Simulation summary

[DFT-PBEsol] VS (vanadium monosulfide) (Pnma), biaxially strained by -1.6% in the (010) plane: near-Fermi-level density of states (DOS, window half-width ≈ 0.2 eV) = 0.867 states/eV per atom, strain energy per atom = 7.308 meV per atom, average in-plane stress (σ_xx + σ_yy)/2 (tensile > 0) = -5.608 GPa
[vdW-DF] TiW2Mn (P4/nmm), (001) biaxial strain, ε_∥ = +2.4%, ε_⊥ = 0: near-Fermi-level density of states (DOS, window half-width ≈ 0.2 eV) = 0.614 states/eV per atom
[hybrid DFT (HSE06)] Sc4InGaN2 (P-6m2): near-Fermi-level density of states (DOS, window half-width ≈ 0.2 eV) = 0.411 states/eV per atom
[rev-vdW-DF2] GeSb2S4 (R-3m): near-Fermi-level density of states (DOS, window half-width ≈ 0.2 eV) = 0.386 states/eV per atom, energy difference ΔE with respect to the I-4m2 phase = 125.5 meV per atom
[TM] CaNi2As2 (P4/nmm), biaxially strained by -3% in the (001) plane (remark: doubtful: the k-mesh, or the interpolation on it, may be too coarse): near-Fermi-level density of states (DOS, window half-width ≈ 0.2 eV) = 0.586 states/eV per atom
[BEEF-vdW] Y4PdAl3 (Pmm2): near-Fermi-level density of states (DOS, window half-width ≈ 0.2 eV) = 0.892 states/eV per atom
[DFT (r2SCAN)] Pt3HgIn2 (P4/mmm), biaxially strained by +3% in the (001) plane: near-Fermi-level density of states (DOS, window half-width ≈ 0.2 eV) = 0.414 states/eV per atom, average in-plane stress (σ_xx + σ_yy)/2 (tensile > 0) = 0.521 GPa
[OFR2] Ba2SrScO6 (Fm-3m), pressure: 2 GPa: near-Fermi-level density of states (DOS, window half-width ≈ 0.2 eV) = 1.515 states/eV per atom
[DFT (LDA)] MoRh3Co2 (P-6m2): near-Fermi-level density of states (DOS, window half-width ≈ 0.2 eV) = 1.027 states/eV per atom, DOS spin polarization near E_F = -17.52 %, maximum local spin moment = 1.708 Bohr magnetons
[DFT (LDA)] ScPt2Zn (P4/mmm): near-Fermi-level density of states (DOS, window half-width ≈ 0.2 eV) = 0.274 states/eV per atom
[BEEF-vdW] SrO4 (P2/m) (remark: doubtful: a missing or small moment may come from starting with too little spin, or none): near-Fermi-level density of states (DOS, window half-width ≈ 0.2 eV) = 1.517 states/eV per atom
[hybrid DFT (HSE06)] half-Heusler ErPdBi: near-Fermi-level density of states (DOS, window half-width ≈ 0.2 eV) = 0.017 states/eV per atom, maximum local spin moment = 2.986 Bohr magnetons
[DFT (r2SCAN)] Ge2Hg2STe3 (P4/mmm), using the Ge2Sn2STe3 cell parameters: near-Fermi-level density of states (DOS, window half-width ≈ 0.2 eV) = 0.243 states/eV per atom
[rSCAN] Pt7In (Fm-3m) (remark: doubtful): near-Fermi-level density of states (DOS, window half-width ≈ 0.2 eV) = 1.056 states/eV per atom
[vdW-DF-C09] BaCuZn2 (R3m): near-Fermi-level density of states (DOS, window half-width ≈ 0.2 eV) = 0.565 states/eV per atom, avg. Fermi velocity v_F = 5.616 10⁵ m/s, energy difference ΔE with respect to the Cmcm phase = 10.08 meV per atom
[optB88-vdW] La4SbP2Se (P2/m): near-Fermi-level density of states (DOS, window half-width ≈ 0.2 eV) = 0.333 states/eV per atom